GGA-PBEsol predicts that Ru2GeSn [P4/mmm] has a phonon-limited resistivity at 300 K of 9.9 μΩ cm.

EAM (force field) gives Ag10PtAu [Fmmm] (-1.5% biaxial strain in the (100) plane) a volume of 16.4 Å³ per atom.

r2SCAN-L predicts that Hf3TiCN3 [Pmm2] has a volume of 11.3 Å³ per atom.

DFT-LDA gives Ba2RhVO6 [Fm-3m] a volume of 11.9 Å³ per atom.

DD-r2SCANH gives Ca5B3O9F [Cm] (-1.5% uniaxial strain along [010]) a calculated smallest direct gap of 8.068 eV.

SOGGA gives TaWAu8 [Cmmm] a density of states within about 0.2 eV of the Fermi level of 0.439 states/eV per atom.

HSE gives SrMg2Sn2 [I4/mmm] (+1.2% uniaxial strain along [110]) a volume of 28.4 Å³ per atom.

r²SCAN predicts that yttrium indate [Pnma] (-0.8% biaxial strain in the (010) plane) has an energy relative to the unstrained cell of 1.327 meV/atom and a mean in-plane stress, positive in tension of -2.067 GPa.

TM gives double perovskite Cs2NaScBr6 [Fm-3m] a volume of 33.0 Å³ per atom.

r²SCAN predicts that MgYPt2 [P4/mmm] has a density of states within about 0.2 eV of the Fermi level of 0.317 states/eV per atom, a mean Fermi velocity of 7.080 10⁵ m/s, a Drude plasma energy (mean over directions) of 5.528 eV, a Drude plasma energy (in the basal plane) of 6.167 eV, a resistivity times mean free path, ρλ (mean over directions) of 15.73 10⁻¹⁶ Ω m² and a resistivity times mean free path, ρλ (in the basal plane) of 12.87 10⁻¹⁶ Ω m².

HSE gives AgAuSn [F-43m] a density of states within about 0.2 eV of the Fermi level of 0.327 states/eV per atom and a mean Fermi velocity of 12.77 10⁵ m/s.

EAM (force field) gives TaTiMo10 [P-1] a bulk modulus of 236 GPa.

r²SCAN predicts that Ti6SnTe2 [P-62m] has a density of states within about 0.2 eV of the Fermi level of 0.891 states/eV per atom, a spin polarisation near the Fermi level of 47.57 % and a largest spin moment on one atom of 0.476 μB.

PET-OMat-S (machine-learned potential) predicts that Pt5In [P-62m] (-1.6% biaxial strain in the (0001) plane) has a volume of 16.1 Å³ per atom.

r²SCAN predicts that LaY3Rh4 [Cm] has a mean distance from La to its 7 nearest neighbours of 2.992 Å and a mean distance from Y to its 7 nearest neighbours of 2.962 Å.

TPSS gives W2MoPt [P4/mmm] a calculated band gap of 0.00 eV.

PET-OMAD-S+D3(BJ) (machine-learned potential) predicts that InPS3Se [P1] (-1.5% uniaxial strain along [001]) has an energy relative to the unstrained cell of 0.676 meV/atom and a uniaxial stress, positive in tension of -0.621 GPa.

PET-OMAD-S (machine-learned potential) predicts that In2Ga2AlP5 [I-4m2] (remark: without LO-TO splitting) has a highest zone-center phonon of 430 cm⁻¹.

DFT-LDA predicts that La4InAgS8 [F-43m] has an electron effective mass of 0.22 electron masses.

DFT-LDA gives NaCaP [P4/nmm] a calculated smallest direct gap of 1.542 eV.

CHGNet 0.3.0 (machine-learned potential) gives β′-molybdic anhydride (+1% biaxial strain in the (001) plane) (remark: doubtful) an energy relative to the unstrained cell of -0.131 meV/atom and a mean in-plane stress, positive in tension of -0.038 GPa.

PBEsol+D3 gives CdIn2SnN4 [I-42m] a calculated band gap of 0.00 eV.

RS-DDH gives CsLaSe2 [P-3m1] (on the lattice of CsYSe2) a calculated band gap of 2.97 eV.

rVV10 predicts that WMo2S5Se [P3m1] has an elastic constant C13 of 16.23 GPa, an elastic constant C33 of 52.44 GPa, an elastic constant C44 of 14.87 GPa and a Poisson's ratio (Hill average) of 0.239.